Computed values

Crystal; Symmetry; System; Method; Remark; Result
VWN2; No. 123; -; WC; doubtful; "mean density of states in a window of roughly ±0.2 eV centred on E_F 0.710 states/eV per atom; average v_F 4.630 10⁵ m/s"
BiInNi4; No. 187; at a pressure of 8 GPa; WC; -; mean density of states in a window of roughly ±0.2 eV centred on E_F 0.682 states/eV per atom
TiGd3C; No. 221; -; PBE; -; "mean density of states in a window of roughly ±0.2 eV centred on E_F 1.118 states/eV per atom; spin polarisation in the vicinity of the Fermi level 16.20 %; max. atomic spin moment m_s 6.982 Bohr magnetons"
PtGe; No. 186; -; vdW-DF-cx; -; "mean density of states in a window of roughly ±0.2 eV centred on E_F 0.424 states/eV per atom; average v_F 3.872 10⁵ m/s; energy per atom referenced to the Pnma structure 289.4 meV/atom"
Pt4GeSi3; No. 6; uniaxial strain ε = +0.5% along [010]; PBE; -; "mean density of states in a window of roughly ±0.2 eV centred on E_F 0.245 states/eV per atom; energy relative to the unstrained structure 0.157 meV/atom; uniaxial stress (tension positive) 0.610 GPa"
Zr2N; No. 136; biaxially strained by -3% in the (001) plane; PW91; -; mean density of states in a window of roughly ±0.2 eV centred on E_F 0.541 states/eV per atom
HfTi2CN2; No. 107; biaxially strained by +2.4% in the (001) plane; revPBE; -; mean density of states in a window of roughly ±0.2 eV centred on E_F 0.356 states/eV per atom
tetragonal Mo2B; I4/mcm; -2% biaxial strain in the (001) plane; WC; -; mean density of states in a window of roughly ±0.2 eV centred on E_F 0.676 states/eV per atom
GeGa2Te4; R-3m; -; LDA; -; mean density of states in a window of roughly ±0.2 eV centred on E_F 0.475 states/eV per atom
Ga5NiLu3; No. 189; uniaxial strain ε = +0.5% along [0001]; PBEsol; -; mean density of states in a window of roughly ±0.2 eV centred on E_F 0.268 states/eV per atom
Cu3Au-type Cu3Pd; -; biaxially strained by +2% in the (111) plane; r2SCAN+SOC; -; "mean density of states in a window of roughly ±0.2 eV centred on E_F 0.336 states/eV per atom; average v_F 7.073 10⁵ m/s; energy relative to the unstrained structure 8.646 meV/atom; average in-plane normal stress (+ tensile, − compressive) 5.197 GPa"
PbTaSr2O6; No. 123; at a pressure of 5 GPa; PBEsol; -; mean density of states in a window of roughly ±0.2 eV centred on E_F 0.056 states/eV per atom
Ga3InC3; No. 187; -; PBEsol; -; mean density of states in a window of roughly ±0.2 eV centred on E_F 0.290 states/eV per atom
PtSeS; No. 156; biaxially strained by +3% in the (0001) plane; LDA; -; mean density of states in a window of roughly ±0.2 eV centred on E_F 0.220 states/eV per atom
MoP; No. 109; using the TaP cell parameters; PBEsol; -; "mean density of states in a window of roughly ±0.2 eV centred on E_F 0.655 states/eV per atom; average v_F 3.786 10⁵ m/s"
TiN; No. 225; using the HfN cell parameters; PBEsol; -; "mean density of states in a window of roughly ±0.2 eV centred on E_F 0.541 states/eV per atom; average v_F 5.833 10⁵ m/s"